Simulation summary

Calculations on Sb_Ga× (site 1 of 2) in rhombohedral InGaSb₂ (R3m) (32-atom supercell) with HISS yield a mean density of states in a window of roughly ±0.4 eV centred on E_F of 0.115 states/eV per atom.